DFT results

| compound | space group | method | conduction-band effective mass [m_0] |
|---|---|---|---|
| trigonal Be2 H8 Na1 Rb3 | P-3m1 | r2SCAN | 0.60 |
| monoclinic I4 In2 Na1 Tl1 | P2/m | r²SCAN+rVV10 | 0.31 |
| monoclinic Br1 F1 Hg2 | Cm | r²SCAN+rVV10 | 0.58 |
| MgTiRhGa | F-43m | r2SCAN | 1.70 |
| monoclinic Bi2 S6 Sn3 | C2/m | r²SCAN+rVV10 | 0.25 |
| rhombohedral Ba4 Cl1 H1 N2 | R-3m | r²SCAN+rVV10 | 0.74 |
| K3AuSn4 | Pmmn | r2SCAN | 0.36 |
| orthorhombic La1 Mg1 N1 O1 | Pca2_1 | r2SCAN | 1.10 |
| monoclinic Ba1 Br6 Mn1 | C2/c | r²SCAN+U+rVV10 | 1.60 |
| orthorhombic Ba1 Li1 Lu1 O3 | Cmcm | r2SCAN | 0.56 |
| C28H32N2Si2 | P-1 | r²SCAN+rVV10 | 2.00 |
| FeBPO4(OH)2 | P3221 | r²SCAN+U | 29.00 |
| PbUF6 | Fm-3m | r²SCAN+U | 6.60 |
| triclinic Sr2P2S6·10H2O | P-1 | r²SCAN+rVV10 | 0.89 |
| LiCl·2H2O | P21/c | r²SCAN+rVV10 | 0.51 |
| orthorhombic As1 Ca1 Cu1 O4 | Imma | r2SCAN | 0.75 |
| TaVI6 | P-31m | r²SCAN+U+rVV10 | 3.00 |
| rhombohedral Cl6 Ir1 Li1 Na2 | R3 | r2SCAN | 8.30 |
| tetragonal Cs2 K1 Nb1 Te4 | I-42m | r²SCAN+rVV10 | 0.90 |
| trigonal Cl6 Ga1 Na1 U1 | P-31c | r²SCAN+U | 28.00 |
| Nd7S6Cl9 | P2/c | r²SCAN+rVV10 | 2.80 |
| rhombohedral B2 Ba1 Mn1 O6 | R-3 | r²SCAN+U | 3.50 |
| hexagonal Cs1 Gd1 O2 | P6_3/mmc | r2SCAN | 0.51 |
| cubic Cl6 Na1 Rb2 V1 | Fm-3m | r²SCAN+U+rVV10 | 7.00 |